crystal & symmetry & case & experiment & theory & remark & result \\
\hline
(110) PbZn surface & Pm-3m, cubic & film 15.5 angstroms in thickness & - & GGA-PBE & - & surface energy σ 0.32 J/m2 \\
(001) Rh3Te4 surface & C2/m, monoclinic & film 17.8 angstroms in thickness & - & GGA-PBEsol & - & density of electronic states g(E) within roughly 0.2 eV on either side of the Fermi level 0.650 states/eV per atom \\
FeB-type YNi & Pnma & (010) surface, 10.3 Å film & - & GGA-PBE & - & vacuum work function 3.31 eV \\
1T-SnSe2 & P-3m1 & sheet, 1 layer & SnSe2 (P-3m1): electron affinity = 5.18 eV (n-type) & RPBE & - & CBM depth below vacuum 5.05 eV \\
FeS & - & ultrathin sheet & - & GGA-PBE & - & density of electronic states g(E) within roughly 0.4 eV on either side of the Fermi level 0.590 states/eV per atom \\
CoMoSi & F-43m, cubic & - & - & GGA-PBEsol & doubtful: it includes the strain energy of another functional's geometry & ΔE_f -0.24 eV per atom \\
TiZrHf5N7 & R3m, rhombohedral & - & - & GGA-PBE & - & density of electronic states g(E) within roughly 0.4 eV on either side of the Fermi level 0.331 states/eV per atom \\
baddeleyite (ZrO2) & - & Nb atom occupying a Zr lattice site, 25% Nb substitution & - & DFT-LDA & doubtful: the moment doesn't fit the electron count, so bands are partly filled on this k-mesh & total spin magnetic moment of the cell 0.863 μB; largest atomic spin magnetic moment 0.513 μB \\